Computed values

Within SevenNet-l3i5 (machine-learned potential), Pd₄Mo (I4/m) (remark: without LO-TO splitting) is found to have a top optical phonon of 189 cm-1.
Within r2SCAN+D4, Li2MgCl2Br2 (Cmmm) (remark: without LO-TO splitting) is found to have a top optical phonon of 357 cm-1.
SnAl₂Ru₃ (P3̄m1) was studied in r²SCAN (remark: without LO-TO splitting), where its top optical phonon equals 301 cm-1.
Within GGA-PBEsol, ZnMgO₂ (I4₁/amd) (pressure: 5 GPa) (remark: without LO-TO splitting) is found to have a top optical phonon of 515 cm-1.
Within GGA-PBEsol, SnAu₂Cd (Fm3̄m) (remark: without LO-TO splitting) is found to have a top optical phonon of 100 cm-1.
CuY₂La (P4mm) was studied in GGA-PBEsol (remark: without LO-TO splitting), where its top optical phonon equals 133 cm-1.
Within SevenNet-0 (machine-learned potential), AuCuPd₂V₆ (Amm2) (-3% axial strain along [001] at fixed cross-section) (remark: without LO-TO splitting) is found to have a top optical phonon of 332 cm-1.
gallium(III) chloride (P1̄) was studied in HSE06+D3 (remark: without LO-TO splitting), where its top optical phonon equals 451 cm-1.
Within HSE06+D3, ScBrI₂ (C2/m) (pressure: 1.5 GPa) (remark: without LO-TO splitting) is found to have a top optical phonon of 274 cm-1.
Within PET-MAD-S 1.6 (machine-learned potential), InSc3N2As2 (P3m1) (remark: without LO-TO splitting) is found to have a top optical phonon of 595 cm-1.
Li2ZnSnTe4 (I-42m) was studied in GGA-PBEsol (remark: without LO-TO splitting), where its top optical phonon equals 339 cm-1.
scandium oxysulfide (P3̄m1) was studied in GGA-PBEsol (remark: without LO-TO splitting), where its top optical phonon equals 503 cm-1.